Simulation summary

r2SCAN+rVV10 run on C₂H₆ on the TiN(111) surface with a full monolayer of O substituting for the next N layer, coverage 1.08 × 10¹⁴ cm⁻², molecular state (remark: an idealized termination) finished: nearest nonbonded approach of adsorbate C to surface Ti = 3.92 Å, maximum change in C–H bond length upon adsorption = 0.001 Å, maximum change in C–C bond length upon adsorption = 0.000 Å